Calculated properties

| crystal | case | functional | remark | result |
|---|---|---|---|---|
| amorphous HfO2 with 6.7 OH per nm² | reaction O-[C3H7Cl2Si]* + HfCp(NMe2)3 → O-Hf(C5H5)(NMe2)2* + [C3H7Cl2Si]NMe2 (HfCp(NMe2)3 = (cyclopentadienyl)tris(dimethylamido)hafnium) at a full inhibitor layer of trichloro(propyl)silane (bound by Si(nPr)Cl3 + H* → SiC3H7Cl2* + HCl; 2.5 per nm²), 1.19 nm² cell | HSE06-D3(BJ)//r2SCAN+rVV10 | not checked against measurements; from a constrained structure, not a true saddle; one patch of a glass that a learned potential made | apparent activation energy relative to the separated reactants 2.93 eV; activation energy from the adsorbed state 3.82 eV |
| SiO2 in non-crystalline form | reaction Si-O + CH3OH → Si-OCH3 + H-O of one molecule with one Si-O bond, site selected as typical, Si–O distance 1.63 Å, first shell of 4 O for the attacked Si and 2 Si for the leaving O, Si–O–Si = 126° | r2SCAN on r2SCAN+rVV10 geometries | barely checked against measurements; a learned potential made the glass; probably about 0.2 eV too low, to judge by coupled cluster on molecules; the highest of 2 saddles | energy of the activated complex relative to the free gas and the bare glass 1.70 eV; ΔE‡ relative to the molecule's lowest minimum beside the bond 1.19 eV |